| formula | symmetry | system | theory | remark | smallest principal ¹⁹⁹Hg hyperfine interaction constant by absolute value [MHz] | principal ¹⁹⁹Hg hyperfine coupling of middle magnitude [MHz] | Hg-199 hyperfine principal value with the largest modulus [MHz] |
|---|---|---|---|---|---|---|---|
| C | Fd-3m | Hg on C's site, charge 0, spin 1, about C2v symmetry, nucleus: Hg with 4 C at 1.91 to 1.96 Å, part of the defect, 1.96 Å from the atom with the most spin | HSE06 | the isotropic part lacks core polarization | -794 | -799 | -1300 |